Computed values

According to r²SCAN, an Pd atom inserted into amorphous Ru₇₂B₂₈ (inserted into the largest voids, then relaxed, average over sites) (remark: a learned potential made the glass) has a QB(Pd), relaxed site of -0.22 e, a Bader volume of Pd at rest of 14.4 Å³, a local magnetic moment of Pd in the relaxed position of 0 μ_B and a minimum interatomic distance to Pd at its resting site of 2.23 Å.

According to r²SCAN, Pd migration by the vacancy mechanism in TaSi2 (P6222) (on Si's site, paired with a vacancy of Si) has a QB(Pd, TS) from Bader charge analysis of -0.93 e, a magnetic moment of Pd at the transition state of 0 μ_B, a saddle-point relaxation volume of 6.6 Å³, a d_min(Pd-Si) at the TS of 2.41 Å and a d_min(Pd-Ta) at the TS of 2.69 Å.

At the r²SCAN level, a palladium-on-nitrogen substitution in hexagonal TaN (P6̄m2, No. 187) shows a q_Bader(Pd) of -0.98 e, a local magnetic moment on Pd of 0 μ_B, a V_rel of 15.6 Å³, a minimum Pd-Ta distance of 2.40 Å and a minimum Pd-N distance of 2.95 Å.

According to r²SCAN, Pd substituting for Ta in amorphous Ir₄₅Ta₅₅ (avg. over sites) (remark: a learned potential made the glass) has a QTAIM charge of Pd of -0.78 e, a VB(Pd) of 16.2 Å³, a Pd magnetic moment of 0 μ_B and a shortest Pd–X distance (X = any atom) of 2.64 Å.

At the r²SCAN level, diffusion of interstitial palladium in hexagonal Ti₃SiC₂ (P6₃/mmc, No. 194) shows a Bader charge on Pd in the most stable configuration of -1.36 e, a local magnetic moment on Pd in the most stable configuration of 0 μ_B, a ground-state relaxation volume of 13.7 Å³, a shortest Pd-Si distance in the lowest-energy state of 2.30 Å and a shortest Pd-Ti distance in the lowest-energy state of 2.51 Å.

At the r²SCAN level, a palladium-on-tantalum substitution in cubic TaC (Fm3̄m, No. 225) shows a q_Bader(Pd) of 0.41 e, a local magnetic moment on Pd of 0 μ_B, a V_rel of 1.5 Å³ and a minimum Pd-C distance of 2.29 Å.

According to r2SCAN on r2SCAN+rVV10 geometries, a surface Pd atom (bonded to 9 Pd, and to N of the adsorbate; 0.2 Å above the adsorbate-free surface's top heavy atom; one of 2 alike) beside the adsorbed product of the step Ti(NMe2)4 → Ti(NMe2)3* + NMe2* on bare Pd(111) (coverage 0.95 per nm²) (remark: the product may have lower forms) has a Bader atomic charge q(Pd) in the electronic ground state of 0.12 e, a final-state Bader charge of Pd, including the core-hole charge of 0.27 e and a difference between the highest and lowest initial-state Pd 3d5/2 shifts of like atoms of 0.34 eV.

At the r²SCAN level, Pd migration by the vacancy mechanism in ZrN (Fm-3m) (on N's site, paired with a vacancy of N) shows a Bader charge on Pd in the most stable configuration of -1.60 e, a local magnetic moment on Pd in the most stable configuration of 0 μ_B, a ground-state relaxation volume of 15.6 Å³ and a shortest Pd-Zr distance in the lowest-energy state of 2.50 Å.